Computed values

1. bare monoclinic HfO2(001), ordered monolayer of the sulfonic acid C18H38O3S (R-SO3H → RSO3* + H*, R = octadecyl, H* on a surface anion): rev-vdW-DF2 (remark: this kind of calculation missed its lab check; at one density or more, includes a rearrangement of the surface) packing density with the lower energy per molecule (2.53 vs. 3.79) 2.53 molecules/nm²
2. interstitial H near the interface of amorphous HfO2 on amorphous InGa3Zn2O8, 1.9 Å into the amorphous InGa3Zn2O8 from interface 2, bonded to 1 O at charge +1, bonded to 1 In at charge -1, Fermi level at the VBM of amorphous InGa3Zn2O8, against H2 molecules: HISS (remark: one site in one model; not checked against measurements) E$_{form}$(q = -1) 4.58 eV
3. N migration toward the Si-terminated (111) face of NiSi$_{2}$ from below, N coverage 2.0 nm⁻², lowest-energy subsurface site (depth ≤ 2.58 Å) → lowest-energy adsorption site: BEEF-vdW + harmonic transition-state theory on rescaled rev-vdW-DF2 geometries and vibrations (remark: not checked against measurements; a whole plane shifted sideways, so it may depend on the slab's size) log₁₀[k(200 °C)/s⁻¹] 5.3, log₁₀[k(300 °C)/s⁻¹] 6.6, log₁₀[k(400 °C)/s⁻¹] 7.6
4. one adsorbed Cu atom on the bare (100) surface of TaC, unreacted on the surface: RPBE (remark: the same calculation in r2SCAN+rVV10 missed its lab check) adsorption energy relative to the isolated gas-phase atom (positive = exothermic) 1.76 eV
5. reaction RhCl₂Br(g) + e⁻ → RhCl₂⁺(g) + Br⁻(g) + e⁻: CCSD(T)//ωB97X-D3(BJ) (remark: not checked against measurements; a ground state's spin is unsure) 0 K thermochemical threshold energy 8.51 eV
6. cyclo[CH2CH2CH2CH2CH] adsorbed on Sc/Si-terminated ScSi(010) (axes c < a < b): r²SCAN+rVV10//rev-vdW-DF2 (remark: the same calculation in rev-vdW-DF2 missed its lab check; the program warned about an electronic state) E$_{form}$ using CH$_{4}$ gas and H$_{2}$ gas as references 3.65 eV
7. a free-standing (0001) film of 2 cation layers cut from wurtzite (P63mc) GaN, 2×2 cell, with 1 × (N³⁻ added on the positive face and N³⁻ taken off on the negative face) per 35 Å² cell, faces named by its polarization as cut: HSE06 on r²SCAN+rVV10 geometries (remark: not checked against measurements; the film left that phase as it relaxed, and what it became depends on the search; the phase may yet survive in DFT) slab energy in excess of the bulk crystal divided by the total area of both surfaces 2.285 J m⁻², energy above the bulk wurtzite phase (P63mc) 1252.9 meV per cation, vacuum level (VL) offset of the +P face with respect to the −P face -0.52 eV
8. amorphous InGaZnO4 of low density (4.75 g/cm³), In atom (bonded to 5 O; 2.91 Å from the defect) at interstitial H (charge -1; as H on metal; nearest metals Ga at 1.6 Å, In at 2.9 Å, Zn at 2.9 Å, In at 3.1 Å and Zn at 3.1 Å): DFT (r2SCAN) (remark: such values missed their lab check, which had only other elements; a learned potential made the glass; the structure isn't a minimum in HSE06; usually not the lowest form at this charge; includes a lasting rearrangement of the glass) QCC C_Q for In-115 281 MHz, EFG asymmetry parameter η 0.73
9. B-substituted wurtzite GaN (16.7% cation-site substitution), (0001) thin film under +2% biaxial strain, one quasirandom Ga$_{40}$B$_{8}$N$_{48}$ supercell, monodomain state: DFT (r2SCAN) (remark: not checked against measurements) piezoelectric tensor element e33 0.88 C/m², piezoelectric tensor element e31 -0.07 C/m², piezoelectric tensor element e15 -0.06 C/m², e31,f -0.28 C/m²
10. Mo$_{2}$C (Pbcn, #60): rev-vdW-DF2 highest phonon wavenumber, LO-TO splitting not included 697 cm-1, zero-point vibrational energy (ZPVE) 0.063 eV/atom, lattice vibrational entropy at T = 298 K per mol of formula units 64.5 J/(mol K)
11. gas-phase ion-pair formation e⁻ + Mo(PhEt)(CO) → Mo(PhEt)⁻ + CO⁺ + e⁻, PhEt: ethylbenzene: PBE0-D3(BJ)//ωB97X-D3(BJ) (remark: not checked against measurements) 0 K thermochemical threshold energy 15.65 eV
12. Zn on Mo's site in free-standing monolayer 2H-MoTe2: hybrid DFT (HSE06) (remark: the spin is unsure; such sites, shapes and spins missed their lab check) μ$_{spin}$, net, at charge 0 4 Bohr magnetons